First-principles data

SrGeN₂ (space group I4̄2d) by r2SCAN → density 5.46 g/cm³, energy above competing phases 23 meV/atom, cohesive energy 4.52 eV/atom